With r2SCAN+rVV10, we obtain for Bi₂GeTe₄ (R3̄m) a rigidity modulus of 22 GPa and a Young modulus of 54 GPa.
With r2SCAN, we obtain for Ti₄Si₂N₇ (P3̄m1) a volume of 10 A^3/atom.
Calculations on BeGeN₂ (P4₁2₁2) with r2SCAN yield a formation energy of -0.7 eV atom⁻¹.
With r2SCAN, we obtain for the (100) ScLaP₂O₂N₄ surface (C2/c) a specific surface energy of 1.1 J/m².
Experimentally, Ni3V2O8 (Cmce) has a density of 4.86 g/cm³ (powder, X-ray density, X-ray and neutron diffraction). With r2SCAN+U, we obtain for Ni3V2O8 (Cmce) a volumetric mass density of 4.85 g/cc and an energy relative to competing phases of -24 meV atom⁻¹.
With r2SCAN, we obtain for Bi₃CsGe₂As₆O₂₄ (P3̄) a formation energy of -1.5 eV atom⁻¹.
With r2SCAN, we obtain for the (001) CdAg₂GeS₄ surface (I4̄2m) an E_vac − E_VBM of 5.4 eV.
Calculations on LaPrGd2Cu2TiO10 (P21) with r2SCAN+U (remark: 4f levels left out) yield a calculated band gap of 1.6 eV.
Calculations on Rh5SnSi2 (I4/mcm) with PBEsol yield a bulk modulus of 197 GPa.
With PBEsol, we obtain for the (105) ThCr2Si2-type Co₂ScSi₂ surface (spin-unpolarized) a workfunction of 4.2 eV.
Calculations on ZnLiBS₃ (Cc) with r2SCAN, for one domain at 0 K yield an abs(d33) of 10.9 pC/N.
With HSE06, we obtain for Al₂Be₂MgN₄ (P3̄m1) a volume of 9 A^3/atom.
Calculations on Pd₆PH₃ (Pmma) with r2SCAN yield a volumetric mass density of 9.92 g/cc, an energy relative to competing phases of 35 meV atom⁻¹, an E_coh per atom of 3.73 eV atom⁻¹ and a density of states at the Fermi level of 0.25 per eV per atom.
Calculations on Ni₂ScGe (Fm3̄m) with anisotropic Eliashberg theory in r2SCAN yield a Tc (anisotropic Eliashberg, r2SCAN) of 6.7 K.
With HSE06, we obtain for HfZrO4 (I-4m2) a calculated smallest direct gap of 5.60 eV.
Calculations on W₇Ti₂La₄O₂₇ (Cmmm) (wavelength: 633, thickness: 10) with r2SCAN yield a difference in reflectivity between polarization directions at a wavelength of 633 nm of 21 points, a volume-normalized absorption cross-section of a small spherical particle in water, averaged over λ = 400–700 nm of 17.7 μm² per μm³, a volume-normalized absorption cross-section of a small spherical particle in water, averaged over λ = 700–1350 nm of 35.4 μm² per μm³ and a ⟨ε2^inter⟩ (λ = 800–2500 nm) of 11.7.